orthorhombic Co2IrNb (Cmcm), Ir-193 Moessbauer spectrometry by r2SCAN → Mössbauer quadrupole splitting of iridium -1.54 mm/s, Vzz(Ir) -9.81 ×10²¹ V/m², asymmetry parameter η of the Ir EFG tensor 0.32
monoclinic Ag3Br2Cl6Os (C2/m) by r²SCAN+rVV10 → Vzz(Os) -11.3 ×10²¹ V/m², asymmetry parameter η of the Os EFG tensor 0.20, magnitude of CQ(Os) 236 MHz, highest NQR transition frequency for Os 119 MHz
orthorhombic Ba2N3V (Cmce), tungsten replacing vanadium, in the growth environment that most promotes this defect by r²SCAN with HSE06 band edges (remark: further charges may be stable) → formation energy at the VBM for charge state +1 -1.91 eV, formation energy at the VBM for charge state 0 0.44 eV
cubic GaP(110)/cubic PbS(100) junction by r²SCAN+rVV10 with HSE06 band edges (remark: this method missed its lab check) → CBM of GaP relative to PbS 1.50 eV
orthorhombic ordered CoGa0.25Al0.75 (Pmmm) by r2SCAN → energy of the lowest-lying plasmon 19.17 eV, hyperbolic spectral bandwidth Δ(ħω) 0.00 eV
AgMo(SO4)2 (C2/m) by r²SCAN+U shifted to the HSE06 gap → photon energy hν at the 1 per micron onset of direct absorption 4.05 eV, calculated E_onset − Eg 0.14 eV, photon energy hν at the 10 per micron onset of direct absorption 4.37 eV, direct optical absorption coefficient α at λ = 589 nm 0.00 per μm, photovoltaic efficiency limit of a 0.5 μm film from direct optical transitions 0.0 %
monoclinic GaC4N2H4Cl3 (C2/c), holes by r²SCAN+SOC → max. power factor/τ (T = 300 K) 14 ×10¹⁰ W/(m K² s), max. power factor/τ (T = 600 K) 15 ×10¹⁰ W/(m K² s), max. power factor/τ (T = 900 K) 14 ×10¹⁰ W/(m K² s)
rhombohedral As4CdGa4S (R3m) by r2SCAN → root-mean-square displacement of sulfur along the c axis at 298 K 0.092 angstrom, rms displacement of S perpendicular to c at 298 K 0.110 angstrom